DFT results

With rev-vdW-DF2, we obtain for Zr₂SnWS₆Se₂ (Cm) a mean atomic volume of 22.5 A^3/atom.

With PBEsol, we obtain for a P atom occupying a C lattice site (site 1 of 3) in SnSi₅C₃Ge₃ (Pmm2) (1 in 12) an electronic density of states near the Fermi level (within about 0.4 eV) of 0.133 states/eV per atom.

With PBEsol, we obtain for Pt substituting for Zr (3-fold site) in hexagonal ZrO (P-62m) (5.56% Pt) an electronic density of states near the Fermi level (within about 0.4 eV) of 0.207 states/eV per atom.

With r2SCAN, we obtain for Mg₄Zn₂S₄TeSe (Cm) a CBM effective mass of 0.23 m₀.

Calculations on a neutral Ga antisite on the Co site in BaCo₂Ga₃ (Cmcm) (24-atom cell) with PBEsol (remark: doubtful: the average over energy may be far from the value at the Fermi level itself, and can even change the other way) yield an electronic density of states near the Fermi level (within about 0.4 eV) of 0.686 states/eV per atom.

Calculations on the (100) surface of SrTcO3 (C2/m) (12.2 Å film) with LDA yield a conduction band minimum below the vacuum level of 3.10 eV.

With HSE06, we obtain for YLuBi₂O₈ (C2) an E_form of -2.00 eV per atom.

With PET-MAD-S 1.6 (machine-learned potential), we obtain for TaRhAl2 (P4/mmm) a lowest optical phonon frequency at Γ (imaginary shown as negative) of 124.2 cm⁻¹.